CuGePS in R3m; r2SCAN meta-GGA; spectral width of the hyperbolic region: 0.00 eV; C* value in CIELAB colour space: 5; lightness L*: 64; colour coordinate a*: -1; color coordinate b*: -5; solar absorptance α_s (flat surface): 66 %
Ga5Fe6 in C2/m, monoclinic; r2SCAN meta-GGA; spectral width of the hyperbolic region: 0.00 eV; C* value in CIELAB colour space: 3; lightness L*: 80; colour coordinate a*: 0.00; color coordinate b*: 3; plasma energy (minimum over polarisation directions): 3.74 eV
CuPd6Te in Fm-3m, cubic; r2SCAN meta-GGA; spectral width of the hyperbolic region: 0.00 eV; C* value in CIELAB colour space: 1; lightness L*: 80; colour coordinate a*: 1; color coordinate b*: 0.0; plasma energy (minimum over polarisation directions): 3.76 eV
InAg3Ba2 in Cm, monoclinic; r2SCAN meta-GGA; spectral width of the hyperbolic region: 0.00 eV; C* value in CIELAB colour space: 7; lightness L*: 81; colour coordinate a*: -1; color coordinate b*: 7; plasma energy (minimum over polarisation directions): 1.90 eV
Y3IrGa3 in C2/m; r2SCAN meta-GGA; spectral width of the hyperbolic region: 0.00 eV; C* value in CIELAB colour space: 3; lightness L*: 73; colour coordinate a*: -1; color coordinate b*: 3; plasma energy (minimum over polarisation directions): 1.71 eV
Au5Ca4Ge3 in Cm, monoclinic; r2SCAN meta-GGA; spectral width of the hyperbolic region: 0.00 eV; C* value in CIELAB colour space: 8; lightness L*: 77; colour coordinate a*: -2; color coordinate b*: 7; plasma energy (minimum over polarisation directions): 1.59 eV
Sc3Ge4 in Cmcm, orthorhombic; r2SCAN meta-GGA; spectral width of the hyperbolic region: 0.00 eV; C* value in CIELAB colour space: 3; lightness L*: 76; colour coordinate a*: 3; color coordinate b*: 0.0; plasma energy (minimum over polarisation directions): 2.71 eV
TaTiN in P4/nmm, tetragonal; r2SCAN meta-GGA; spectral width of the hyperbolic region: 0.00 eV; C* value in CIELAB colour space: 14; lightness L*: 80; colour coordinate a*: 4; color coordinate b*: 13; plasma energy (minimum over polarisation directions): 2.70 eV
Hf4MnN2 in Cmcm; r2SCAN meta-GGA; spectral width of the hyperbolic region: 0.10 eV; C* value in CIELAB colour space: 4; lightness L*: 75; colour coordinate a*: 2; color coordinate b*: 3.4; plasma energy (minimum over polarisation directions): 1.33 eV
Zr6CN2 in P-31m; r2SCAN meta-GGA; spectral width of the hyperbolic region: 0.00 eV; C* value in CIELAB colour space: 5; lightness L*: 72; colour coordinate a*: 2; color coordinate b*: 5; plasma energy (minimum over polarisation directions): 3.08 eV
Tc2ThSi2 in I4/mmm, tetragonal; r2SCAN meta-GGA; spectral width of the hyperbolic region: 0.00 eV; C* value in CIELAB colour space: 4; lightness L*: 69.3; colour coordinate a*: 3; color coordinate b*: -3; plasma energy (minimum over polarisation directions): 4.06 eV
Au4Ca3 in R-3, rhombohedral; r2SCAN+rVV10; spectral width of the hyperbolic region: 0.00 eV; C* value in CIELAB colour space: 1; lightness L*: 80; colour coordinate a*: 1; color coordinate b*: 1; plasma energy (minimum over polarisation directions): 3.49 eV
KNb5Te8 in C2/m; r2SCAN+rVV10; spectral width of the hyperbolic region: 0.00 eV; C* value in CIELAB colour space: 3; lightness L*: 69; colour coordinate a*: 3; color coordinate b*: 1; plasma energy (minimum over polarisation directions): 0.58 eV